Simulation summary

EAM (force field) run on Co7Mo3W3 [R3m, No. 160] finished: single-crystal elastic constant C44 = 60.98 GPa, VRH Poisson's ratio = 0.329, v_L (polycrystal) = 5.173 km/s, polycrystalline shear wave velocity = 2.612 km/s, Debye temperature from elastic wave velocities = 365.3 K
PBEsol run on LiCdIn2 [F-43m], on the lattice of LiMgIn2 (remark: doubtful) finished: density of states within about 0.2 eV of the Fermi energy = 0.459 states/eV per atom, Fermi velocity averaged over the Fermi surface = 10.09 10⁵ m/s
PBE run on Mn2P [P-62m], spins ferromagnetic finished: E_f = -0.54 eV per atom
rev-vdW-DF2 run on ReTiS3Se [P3m1, No. 156] finished: density of states within about 0.2 eV of the Fermi energy = 0.648 states/eV per atom
LDA run on VTa2N3 [P-6, No. 174], -1.5% (0001) biaxial strain finished: mean atomic volume = 10.1 Å3/atom
optB88-vdW run on Al2Ni [P-3m1, No. 164], -2.4% strain along [0001], no Poisson relaxation finished: density of states within about 0.2 eV of the Fermi energy = 0.396 states/eV per atom
PBEsol run on Cr4FeMnS8 [F-43m, No. 216], -3% strain along [110], no Poisson relaxation (remark: not the ground state; doubtful: the average over energy may be far from the value at the Fermi level itself, and can even change the other way) finished: density of states within about 0.4 eV of the Fermi energy = 0.585 states/eV per atom, electron spin polarization in an energy window around E_F = -20.22 %
PBE run on CeAg2As2 [P-3m1, No. 164], -1.5% (10-10) biaxial strain (remark: without LO-TO splitting) finished: ω_max(Γ) = 173 cm-1
revPBE run on B6Sb [R-3m, No. 166] finished: calculated band gap E_g = 2.00 eV
PBE run on Nb2CN [P3m1, No. 156] finished: density of states within about 0.2 eV of the Fermi energy = 0.700 states/eV per atom, Fermi velocity averaged over the Fermi surface = 3.317 10⁵ m/s, Drude plasma energy ħω_p averaged over directions = 4.796 eV, free-carrier plasma energy in the ab plane = 3.647 eV, Drude plasma energy ħω_p along the c axis = 6.511 eV, (ρλ)_avg over directions = 8.978 10⁻¹⁶ Ω m²
r²SCAN run on TiSrO3 [P63/mmc, No. 194], +2% strain along [1-100], no Poisson relaxation finished: nearest-neighbor distance averaged over all atoms = 2.091 Å, shortest center-to-vertex distance in the Sr coordination polyhedron = 2.655 Å, distance from Sr to its farthest first-shell neighbor = 2.906 Å
PBE run on ZrNbC [P2/m] (remark: doubtful: it includes the strain energy of another functional's geometry) finished: E_f = -0.59 eV per atom